DFT results

phosphorus at the Σ5 (310)[001] symmetric tilt grain boundary in bcc molybdenum, area per solute atom of 0.78 nm² | DFT-PBEsol (remark: the same calculation in r2SCAN missed its lab check) | E_seg at the most favorable segregation site, relative to a substitutional site in bulk Mo (negative if bound): -1.47 eV